Computed values

r²SCAN predicts that Cl on the Ni sublattice at the Σ5 (310)[001] symmetric tilt GB of NiSi2 with the fluorite structure (lowest-energy site, one solute atom per 0.92 nm²) has a closest Cl-Si separation at the solute atom of 2.27 Å, a closest Cl-Ni separation at the solute atom of 3.13 Å, a net Bader charge of the Cl solute of -0.80 e and a V_Vor(Cl solute) of 18.0 Å3.

r²SCAN predicts that chlorine substituted for molybdenum at the (114)[1-10] symmetrical tilt grain boundary in C11b-structured MoSi2 (lowest-energy site, one solute atom per 0.81 nm²) has a closest Cl-Si separation at the solute atom of 2.35 Å, a closest Cl-Mo separation at the solute atom of 2.38 Å and a V_Vor(Cl solute) of 17.5 Å3.